Simulation summary

AgYTe2 (Pmm2)
functional: DFT-PBEsol
heat of formation: -0.81 eV per atom

CuRuTa2 (Cmmm)
functional: r²SCAN+D3(BJ)
mean atomic volume: 15.1 A^3/atom

SnCdNaCsS4 (I-4)
functional: SCAN
calculated min. direct gap: 2.300 eV

GaAlIn2P2Sb2 (Cm), (010)-plane biaxial strain: -2.4%, cell clamped out of plane
functional: mTASK
calculated band gap: 1.63 eV

TiSe (P6_3/mmc), ε_[0001] = +1%, uniaxial
functional: DFT-PBEsol
mean transverse strain ε_trans: -0.350 %

B7N4P3 (I-4m2)
functional: GFN1-xTB (tight binding)
bulk modulus: 260 GPa

ordered Mg0.8Zn0.2Te (R3m)
functional: AM05
conduction-band effective mass: 0.16 m_0

NbIrRhPt (Pmmm)
functional: DFT-r2SCAN
electron-phonon coupling parameter: 0.379
electron mean free path (EMFP) at 300 K: 7.952 nm

ordered Hg0.5Cd0.5S (Cm)
functional: Stillinger-Weber (force field)
softest optical mode frequency at q = 0 (negative if unstable): 64.98 1/cm

InMo3 (Cmmm), at the lattice parameters of Nb3In
functional: DFT-HSE06
mean density of states in a window of roughly ±0.2 eV centred on EF: 0.538 states/eV per atom
Fermi-surface average of vF: 5.444 10⁵ m/s

TiAg2MgSe4 (I-4), sheared by +1.5% between the [110] and [001] axes
functional: DFT-r2SCAN
softest optical mode frequency at q = 0 (negative if unstable): 27.05 1/cm

ScCaS2 (P4/mmm)
functional: PET-MAD-S 1.6 (machine-learned potential)
elastic modulus C44: 37.12 GPa
Voigt-Reuss-Hill Poisson ratio ν_VRH: 0.238
isotropic aggregate VP: 6.775 km s⁻¹
vt (polycrystal): 3.971 km s⁻¹
Debye temperature from elastic constants: 481.3 K

HgZnTe2 (R3m)
functional: DFT-HSE06
calculated min. direct gap: 0.677 eV

ScAlN2 (P3m1), at 2.5 GPa
functional: DFT-PBEsol
calculated band gap: 3.26 eV

CrNi4 (I4/m)
functional: r²SCAN+rVV10
mean atomic volume: 10.4 A^3/atom

trilayer nickelate Ni3La4O8
functional: DFT-HSE06
calculated band gap: 0.00 eV